According to HSE06 on r²SCAN geometries, a Zn atom (bonded to 4 O; 2.42 Å from the defect) at interstitial H (charge +1; as a hydroxyl; nearest metals Zn at 2.3 Å, Zn at 2.4 Å, Ga at 2.5 Å, Zn at 2.5 Å and Zn at 2.5 Å) in a-GaZnO (Ga:Zn = 1:2) (remark: such values missed their lab check; a learned potential made the glass) has a quadrupole coupling C_Q of ⁶⁷Zn of -14.8 MHz.

At the r²SCAN level, a Zn atom (bonded to 4 O; to 5 O without the defect; 3.17 Å from the defect) at an O vacancy holding two H (charge +2; as one H on metal and a hydroxyl; the missing O was bonded to 1 Ga and 3 Zn; nearest metals Ga at 1.7 Å, Zn at 2.1 Å, Zn at 2.1 Å, Zn at 2.3 Å and Zn at 3.4 Å) in amorphous Ga-Zn oxide (Ga:Zn = 1:5) (remark: such values missed their lab check; a learned potential made the glass) shows a quadrupole coupling C_Q of ⁶⁷Zn of -16.2 MHz and a field-gradient asymmetry η of 0.36.